Computed values

coulsellite (Na₃CaMg₃AlF₁₄), electrons | r²SCAN + spin-orbit coupling | highest power factor over relaxation time (300 K): 3.2 ×10¹⁰ W/(m K² s) | highest power factor over relaxation time (600 K): 8.7 ×10¹⁰ W/(m K² s) | highest power factor over relaxation time (900 K): 15 ×10¹⁰ W/(m K² s)
BaAlTaO5 [C2/c], electrons | HSE06 + spin-orbit coupling | highest power factor over relaxation time (300 K): 26 ×10¹⁰ W/(m K² s) | highest power factor over relaxation time (600 K): 41 ×10¹⁰ W/(m K² s) | highest power factor over relaxation time (900 K): 54 ×10¹⁰ W/(m K² s)
Hf₂ZrSe₆ [C2/m, No. 12], electrons | r²SCAN + spin-orbit coupling (remark: The undoped crystal's own electrons and holes change the coefficient by 10 μV/K or more up to 10¹⁸ per cm³ at 600 K and up to 10¹⁹ at 900 K, and the second set's often at heavier doping and lower temperature too. Those values hang on the gap, and on giving electrons and holes the same relaxation time. r2SCAN usually makes a gap too narrow. HSE06 gives these bands a gap of 0.77 eV) | highest power factor over relaxation time (300 K): 16 ×10¹⁰ W/(m K² s) | highest power factor over relaxation time (600 K): 41 ×10¹⁰ W/(m K² s) | highest power factor over relaxation time (900 K): 65 ×10¹⁰ W/(m K² s)
Rb2(OH)Br [P21/m], holes | HSE06 + spin-orbit coupling (remark: The holes are so heavy that they may hop rather than move in bands, which the calculation assumes) | highest power factor over relaxation time (300 K): 11 ×10¹⁰ W/(m K² s) | highest power factor over relaxation time (600 K): 12 ×10¹⁰ W/(m K² s) | highest power factor over relaxation time (900 K): 9.5 ×10¹⁰ W/(m K² s)
BaCdSbF [P4/nmm, No. 129], holes | r²SCAN + spin-orbit coupling (remark: The undoped crystal's own electrons and holes change the coefficient by 10 μV/K or more up to 10¹⁹ per cm³ at 600 K and up to 10¹⁹ at 900 K, and the second set's often at heavier doping and lower temperature too. Those values, of which some even have their sign reversed, hang on the gap, and on giving electrons and holes the same relaxation time. r2SCAN usually makes a gap too narrow. HSE06 gives these bands a gap of 0.65 eV) | highest power factor over relaxation time (300 K): 5.3 ×10¹⁰ W/(m K² s) | highest power factor over relaxation time (600 K): 16 ×10¹⁰ W/(m K² s) | highest power factor over relaxation time (900 K): 31 ×10¹⁰ W/(m K² s)
Sr₃CaSe₄ [Cmmm, No. 65], electrons | r²SCAN + spin-orbit coupling | highest power factor over relaxation time (300 K): 10 ×10¹⁰ W/(m K² s) | highest power factor over relaxation time (600 K): 29 ×10¹⁰ W/(m K² s) | highest power factor over relaxation time (900 K): 52 ×10¹⁰ W/(m K² s)
AgGaSnTe₄ [I4̄, No. 82], electrons | r²SCAN + spin-orbit coupling (remark: The undoped crystal's own electrons and holes change the coefficient by 10 μV/K or more up to 10¹⁹ per cm³ at 900 K, and the second set's often at heavier doping and lower temperature too. Those values hang on the gap, and on giving electrons and holes the same relaxation time. r2SCAN usually makes a gap too narrow. HSE06 gives these bands a gap of 0.96 eV) | highest power factor over relaxation time (with a coefficient of at least 100 microvolt per K, 300 K): 2.5 ×10¹⁰ W/(m K² s) | highest power factor over relaxation time (with a coefficient of at least 100 microvolt per K, 600 K): 17 ×10¹⁰ W/(m K² s)
double perovskite Ba₂LuNbO₆, electrons | r²SCAN + spin-orbit coupling | highest power factor over relaxation time (300 K): 35 ×10¹⁰ W/(m K² s) | highest power factor over relaxation time (600 K): 71 ×10¹⁰ W/(m K² s) | highest power factor over relaxation time (900 K): 100 ×10¹⁰ W/(m K² s)
K₂PbBe₂F₈ [R3̄m, No. 166], holes | r²SCAN + spin-orbit coupling (remark: The holes are so heavy that they may hop rather than move in bands, which the calculation assumes) | highest power factor over relaxation time (300 K): 18 ×10¹⁰ W/(m K² s) | highest power factor over relaxation time (600 K): 23 ×10¹⁰ W/(m K² s) | highest power factor over relaxation time (900 K): 23 ×10¹⁰ W/(m K² s)
LaInOSe2 [P4/nmm], holes | HSE06 + spin-orbit coupling | highest power factor over relaxation time (with a coefficient of at least 100 microvolt per K, 300 K): 3.1 ×10¹⁰ W/(m K² s) | highest power factor over relaxation time (with a coefficient of at least 100 microvolt per K, 600 K): 14 ×10¹⁰ W/(m K² s)
InNbB₂O₆ [Pmn2₁, No. 31], holes | r²SCAN + spin-orbit coupling | highest power factor over relaxation time (300 K): 6.1 ×10¹⁰ W/(m K² s) | highest power factor over relaxation time (600 K): 14 ×10¹⁰ W/(m K² s) | highest power factor over relaxation time (900 K): 22 ×10¹⁰ W/(m K² s)
Bi2Sn4Se7 [C2/m], holes | HSE06 + spin-orbit coupling | highest power factor over relaxation time (300 K): 10 ×10¹⁰ W/(m K² s) | highest power factor over relaxation time (600 K): 10 ×10¹⁰ W/(m K² s) | highest power factor over relaxation time (900 K): 16 ×10¹⁰ W/(m K² s)
Si₂Te [Cmcm, No. 63], electrons | HSE06 + spin-orbit coupling | highest power factor over relaxation time (with a coefficient of at least 100 microvolt per K, 300 K): 6.1 ×10¹⁰ W/(m K² s) | highest power factor over relaxation time (with a coefficient of at least 100 microvolt per K, 600 K): 32 ×10¹⁰ W/(m K² s)
Cd2GeSiAs4 [I-4], electrons | r²SCAN + spin-orbit coupling (remark: The undoped crystal's own electrons and holes change the coefficient by 10 μV/K or more up to 10¹⁸ per cm³ at 900 K, and the second set's often at heavier doping and lower temperature too. Those values hang on the gap, and on giving electrons and holes the same relaxation time. r2SCAN usually makes a gap too narrow. HSE06 gives these bands a gap of 1.01 eV) | highest power factor over relaxation time (300 K): 3.7 ×10¹⁰ W/(m K² s) | highest power factor over relaxation time (600 K): 13 ×10¹⁰ W/(m K² s) | highest power factor over relaxation time (900 K): 27 ×10¹⁰ W/(m K² s)
Pb₂ZrTiO₆ [Cm, No. 8], holes | HSE06 + spin-orbit coupling | highest power factor over relaxation time (with a coefficient of at least 100 microvolt per K, 300 K): 3.6 ×10¹⁰ W/(m K² s) | highest power factor over relaxation time (with a coefficient of at least 100 microvolt per K, 600 K): 31 ×10¹⁰ W/(m K² s)
Ba5Sn3 [I4/mcm], holes | r²SCAN + spin-orbit coupling (remark: The undoped crystal's own electrons and holes change the coefficient by 10 μV/K or more up to 10²⁰ per cm³ at 300 K, up to 10²⁰ at 600 K and up to 10²¹ at 900 K, and the second set's often at heavier doping and lower temperature too. Those values hang on the overlap, and on giving electrons and holes the same relaxation time. r2SCAN can close a real gap. HSE06 gives these bands no gap) | highest power factor over relaxation time (300 K): 3.4 ×10¹⁰ W/(m K² s) | highest power factor over relaxation time (600 K): 6.3 ×10¹⁰ W/(m K² s) | highest power factor over relaxation time (900 K): 4.6 ×10¹⁰ W/(m K² s)
CdAlSbTe [R3m, No. 160], holes | r²SCAN + spin-orbit coupling | highest power factor over relaxation time (300 K): 4.9 ×10¹⁰ W/(m K² s) | highest power factor over relaxation time (600 K): 16 ×10¹⁰ W/(m K² s) | highest power factor over relaxation time (900 K): 30 ×10¹⁰ W/(m K² s)
KSr(CO3)F [P-6m2], electrons | HSE06 + spin-orbit coupling | highest power factor over relaxation time (300 K): 3.3 ×10¹⁰ W/(m K² s) | highest power factor over relaxation time (600 K): 9.1 ×10¹⁰ W/(m K² s) | highest power factor over relaxation time (900 K): 16 ×10¹⁰ W/(m K² s)
BeSiAsP [I2₁2₁2₁, No. 24], electrons | HSE06 + spin-orbit coupling | highest power factor over relaxation time (with a coefficient of at least 100 microvolt per K, 300 K): 2.8 ×10¹⁰ W/(m K² s) | highest power factor over relaxation time (with a coefficient of at least 100 microvolt per K, 600 K): 16 ×10¹⁰ W/(m K² s) | highest power factor over relaxation time (with a coefficient of at least 100 microvolt per K, 900 K): 45 ×10¹⁰ W/(m K² s)
portlandite Ca(OH)₂, electrons | r²SCAN + spin-orbit coupling | highest power factor over relaxation time (300 K): 2.9 ×10¹⁰ W/(m K² s) | highest power factor over relaxation time (600 K): 8.1 ×10¹⁰ W/(m K² s) | highest power factor over relaxation time (900 K): 15 ×10¹⁰ W/(m K² s)
ScH₃ [Fm3̄m, No. 225], electrons | r²SCAN + spin-orbit coupling (remark: The undoped crystal's own electrons and holes change the coefficient by 10 μV/K or more up to 10²¹ per cm³ at 300 K, up to 10²¹ at 600 K and up to 10²¹ at 900 K, and the second set's often at heavier doping and lower temperature too. Those values hang on the overlap, and on giving electrons and holes the same relaxation time. r2SCAN can close a real gap. HSE06 gives these bands no gap) | highest power factor over relaxation time (300 K): 1.5 ×10¹⁰ W/(m K² s) | highest power factor over relaxation time (600 K): 4.9 ×10¹⁰ W/(m K² s) | highest power factor over relaxation time (900 K): 7.2 ×10¹⁰ W/(m K² s)
InSbS [Cm, No. 8], holes | r²SCAN + spin-orbit coupling (remark: The undoped crystal's own electrons and holes change the coefficient by 10 μV/K or more up to 10¹⁸ per cm³ at 900 K, and the second set's often at heavier doping and lower temperature too. Those values hang on the gap, and on giving electrons and holes the same relaxation time. r2SCAN usually makes a gap too narrow. HSE06 gives these bands a gap of 1.22 eV) | highest power factor over relaxation time (300 K): 8.4 ×10¹⁰ W/(m K² s) | highest power factor over relaxation time (600 K): 18 ×10¹⁰ W/(m K² s) | highest power factor over relaxation time (900 K): 30 ×10¹⁰ W/(m K² s)
Ba₂YO₃F [P4/nmm, No. 129], electrons | r²SCAN + spin-orbit coupling | highest power factor over relaxation time (300 K): 4.0 ×10¹⁰ W/(m K² s) | highest power factor over relaxation time (600 K): 8.4 ×10¹⁰ W/(m K² s) | highest power factor over relaxation time (900 K): 13 ×10¹⁰ W/(m K² s)
β-MoSi2 [P6222], electrons | r²SCAN + spin-orbit coupling (remark: The undoped crystal's own electrons and holes change the coefficient by 10 μV/K or more up to 10¹⁹ per cm³ at 300 K, up to 10²⁰ at 600 K and up to 10²⁰ at 900 K, and the second set's often at heavier doping and lower temperature too. Those values, of which some even have their sign reversed, hang on the gap, and on giving electrons and holes the same relaxation time. HSE06 gives these bands a gap of 0.54 eV) | highest power factor over relaxation time (300 K): 7.6 ×10¹⁰ W/(m K² s) | highest power factor over relaxation time (600 K): 18 ×10¹⁰ W/(m K² s) | highest power factor over relaxation time (900 K): 27 ×10¹⁰ W/(m K² s)
SrSnS₂ [Cm, No. 8], electrons | HSE06 + spin-orbit coupling | highest power factor over relaxation time (300 K): 5.3 ×10¹⁰ W/(m K² s) | highest power factor over relaxation time (600 K): 14 ×10¹⁰ W/(m K² s) | highest power factor over relaxation time (900 K): 27 ×10¹⁰ W/(m K² s)
rock-salt BaSe [Fm3̄m, No. 225], holes | HSE06 + spin-orbit coupling | highest power factor over relaxation time (with a coefficient of at least 100 microvolt per K, 300 K): 9.3 ×10¹⁰ W/(m K² s)
LiZnPO4 [Pna21], holes | r²SCAN + spin-orbit coupling | highest power factor over relaxation time (300 K): 13 ×10¹⁰ W/(m K² s) | highest power factor over relaxation time (600 K): 18 ×10¹⁰ W/(m K² s) | highest power factor over relaxation time (900 K): 18 ×10¹⁰ W/(m K² s)
LaBi₅O₉ [Cm, No. 8], electrons | r²SCAN + spin-orbit coupling | highest power factor over relaxation time (300 K): 6.7 ×10¹⁰ W/(m K² s) | highest power factor over relaxation time (600 K): 14 ×10¹⁰ W/(m K² s) | highest power factor over relaxation time (900 K): 23 ×10¹⁰ W/(m K² s)
o-HfO₂ [Pca2₁, No. 29], electrons | HSE06 + spin-orbit coupling | highest power factor over relaxation time (300 K): 18 ×10¹⁰ W/(m K² s) | highest power factor over relaxation time (600 K): 42 ×10¹⁰ W/(m K² s) | highest power factor over relaxation time (900 K): 57 ×10¹⁰ W/(m K² s)
Bi₂ZnO₄ [C2/m, No. 12], holes | HSE06 + spin-orbit coupling | highest power factor over relaxation time (300 K): 4.4 ×10¹⁰ W/(m K² s) | highest power factor over relaxation time (600 K): 14 ×10¹⁰ W/(m K² s) | highest power factor over relaxation time (900 K): 23 ×10¹⁰ W/(m K² s)
Li₂Pt(OH)₆ [P3̄, No. 147], holes | r²SCAN + spin-orbit coupling (remark: The holes are so heavy that they may hop rather than move in bands, which the calculation assumes) | highest power factor over relaxation time (300 K): 11 ×10¹⁰ W/(m K² s) | highest power factor over relaxation time (600 K): 7.8 ×10¹⁰ W/(m K² s) | highest power factor over relaxation time (900 K): 5.8 ×10¹⁰ W/(m K² s)
SrCu₂SiSe₄ [I222, No. 23], electrons | HSE06 + spin-orbit coupling | highest power factor over relaxation time (300 K): 2.5 ×10¹⁰ W/(m K² s) | highest power factor over relaxation time (600 K): 12 ×10¹⁰ W/(m K² s) | highest power factor over relaxation time (900 K): 28 ×10¹⁰ W/(m K² s)